Within r²SCAN, FeCuLa2O6 [R-3, No. 148] is found to have an enthalpy of formation of -2.55 eV atom⁻¹.

Within r²SCAN, Rb3NiO2 [P42/mnm] is found to have an enthalpy of formation of -1.11 eV atom⁻¹.

Cu2(AsO4)F [C2/c] was studied in r²SCAN, where its enthalpy of formation equals -1.20 eV atom⁻¹.

TcMnBr6 [P-31m, No. 162] was studied in r²SCANh, where its enthalpy of formation equals -0.92 eV atom⁻¹.

Cd13Sb10 [P1, No. 1] was studied in r²SCAN+rVV10, where its enthalpy of formation equals -0.05 eV atom⁻¹.

AlPrSi [I41md, No. 109] was studied in PBE, where its enthalpy of formation equals -0.66 eV atom⁻¹.

RhFe2Sr3O9 [P4/mmm, No. 123] was studied in r²SCAN, where its enthalpy of formation equals -2.12 eV atom⁻¹.

Ag5Pb2O6 [Cm] was studied in r²SCAN, where its enthalpy of formation equals -0.45 eV atom⁻¹.

Within r²SCAN, AlLaLi [Imma, No. 74] is found to have an enthalpy of formation of -0.26 eV atom⁻¹.

Within r²SCAN, PdThGe [P63mc, No. 186] is found to have an enthalpy of formation of -1.00 eV atom⁻¹.

Within r²SCAN, BaSrTi2N4 [P4mm] is found to have an enthalpy of formation of -1.55 eV atom⁻¹.

YLiSe2 [R-3m, No. 166] was studied in PBE, where its enthalpy of formation equals -1.72 eV atom⁻¹.

Within r²SCAN+U, FeCoCl5 [C2/m, No. 12] is found to have an enthalpy of formation of -1.04 eV atom⁻¹.

MoK2F6 [I4/mmm, No. 139] was studied in r²SCAN, where its enthalpy of formation equals -2.92 eV atom⁻¹.

Within r²SCAN+U+rVV10, FeCs2Cl6 [Fm-3m, No. 225] is found to have an enthalpy of formation of -1.53 eV atom⁻¹.

WNbKO6 [Cm, No. 8] was studied in r²SCAN, where its enthalpy of formation equals -2.56 eV atom⁻¹.